First-principles data

r²SCAN+rVV10 gives one Ne atom in amorphous phase of Ga2O3 (at one cell's lowest site, centred 2.45 Å from the nearest atom of the undisturbed glass, closest contact Ne to O 2.57 Å, at rest) (remark: a learned potential made the glass) a net atomic charge on Ne (Bader) of -0.04 e, a Δr_max of the host atoms of 0.20 angstrom and a host strain energy of 0.05 eV.

r²SCAN+rVV10 gives one Ne atom in amorphous phase of MgAl2O4 (at one cell's lowest site, centred 2.49 Å from the nearest atom of the undisturbed glass, closest contact Ne to Mg 2.50 Å, at rest) (remark: a learned potential made the glass) a net atomic charge on Ne (Bader) of -0.04 e, a Δr_max of the host atoms of 0.04 angstrom and a host strain energy of 0.01 eV.